1. Li6AsO5Cl (space group F-43m): DFT (PBE) (remark: doubtful) direction-averaged hole mass mh (harmonic mean) 2.586 m₀
2. bulk Janus 3R-MoSSe, -3% biaxial strain parallel to (0001): optB88-vdW wavenumber of the lowest-lying optical phonon at the Brillouin zone centre (negative if imaginary) 201.1 cm-1
3. In5AlSb6 (space group Cm): SevenNet-0 (machine-learned potential) bulk modulus K 39 GPa
4. Ta2TiSi6 (space group No. 21): MACE-MPA-0 (machine-learned potential) cell volume per atom 14.3 Å3/atom
5. YInN2 (space group No. 129): DFT (PBE) direction-averaged hole mass mh (harmonic mean) 0.728 m₀, VRH shear modulus G 98.32 GPa, Young's modulus (Voigt–Reuss–Hill average) 243.2 GPa, stiffness matrix element C11 279.1 GPa, stiffness matrix element C12 57.14 GPa
6. yttrium orthoaluminate (space group No. 155): DFT (PBEsol) electron band mass 0.48 m₀
7. nickel oxide (space group No. 166), -1% uniaxial deformation along [11-20]: DFT (PBEsol) (remark: doubtful) electron band mass 0.90 m₀
8. Ge2SeTe (space group Pmn21): r2SCAN meta-GGA electron band mass 0.32 m₀